DFT results

Crystal; System; Method; Remark; Result
C3≡Si• dangling bond near the SiO2/4H-SiC polar-face interfaces, model 2; 0.7 Å into the 4H-SiC from interface 1, the Si face, (0001), of 4H-SiC against SiO2, total charge 0, reaction: Si• + H2 → Si-H + H; HSE06 + transition-state theory with a kT/h prefactor; "one path at one site in one model; this method missed its lab check"; "decadic logarithm of the forward rate constant in 1/s, corrected for zero-point energy, at 125 °C 7.1; decadic logarithm of the forward rate constant in 1/s, corrected for zero-point energy, at 400 °C 9.7"
dangling bond on a Si atom with two Si-Ge bonds and one Si-O bond near the interface of a HfO2/SiO2 gate stack on Si0.75Ge0.25(001) pseudomorphically strained to Si; 0.4 Å into the Si0.75Ge0.25 from interface 4, the lower (001) face of Si0.75Ge0.25 against SiO2, total charge 0, reaction: Si• + H2 → Si-H + H; r2SCAN+rVV10 + transition-state theory with a kT/h prefactor; "one path at one site in one model; the released atom ends up bonded, not free; the same calculation in HSE06 missed its lab check"; "decadic logarithm of the forward rate constant in 1/s, corrected for zero-point energy, at 125 °C 2.3; decadic logarithm of the forward rate constant in 1/s, corrected for zero-point energy, at 400 °C 6.9"
regular Si-N bond near the interface of nitrided SiO2 on Si(001); 1.5 Å into the amorphous SiO2 from interface 1, total charge 0, reaction: Si-N + H2O → Si-OH + H-N; RPBE + transition-state theory with a kT/h prefactor; "one path at one site in one model; not checked against measurements"; "decadic logarithm of the forward rate constant in 1/s, corrected for zero-point energy, at 125 °C -0.9; decadic logarithm of the forward rate constant in 1/s, corrected for zero-point energy, at 400 °C 5.0; log10 of the reverse-reaction rate per second with zero-point vibrational energy correction, 125 °C 2.5; log10 of the reverse-reaction rate per second with zero-point vibrational energy correction, 400 °C 7.0"
HfO2/SiO2 bilayer on Si(110); Si dangling bond (backed by three Si, a centre of the Pb family) near the interface, 0.9 Å into the Si from interface 1, the upper (110) face of Si against SiO2, total charge 0, reaction: Si• + H2 → Si-H + H; r2SCAN+rVV10 + transition-state theory with a kT/h prefactor; "one path at one site in one model; the released atom ends up bonded, not free; the same calculation in HSE06 missed its lab check"; "decadic logarithm of the forward rate constant in 1/s, corrected for zero-point energy, at 125 °C -2.0; decadic logarithm of the forward rate constant in 1/s, corrected for zero-point energy, at 400 °C 4.3; log10 of the reverse-reaction rate per second with zero-point vibrational energy correction, 125 °C 3.7; log10 of the reverse-reaction rate per second with zero-point vibrational energy correction, 400 °C 7.7"